crystal & space group & theory & r2SCAN-BTE phonon thermal conductivity at room temperature, maximised over all directions [W/mK] \\
\hline
KTlO2 & P63/mmc, No. 194 & r2SCAN & 5.09 \\